Crystal & Symmetry & Case & Method & Remark & Result \\
\hline
RhIr$_6$V & P4/mmm, No. 123 & neutral antisite iridium on the vanadium sublattice, 32-atom cell, from the pure elements & HSE06 & doubtful: it includes the strain energy of another functional's geometry & defect formation enthalpy ΔH$_f$ 2.34 eV \\
ZnPdAgMg & Pmmm, No. 47 & - & WC & - & bulk modulus K 111 GPa \\
Hf2ZrS4Se2 & C2 & sheet, 3 layers & MGGAC & - & CBM depth below vacuum 5.31 eV \\
UCs$_2$Br$_6$ (111) surface & Fm-3m, No. 225 & 6.4 Å film & rVV10+U & doubtful: it includes the strain energy of another functional's geometry & surface energy γ -0.07 J m⁻² \\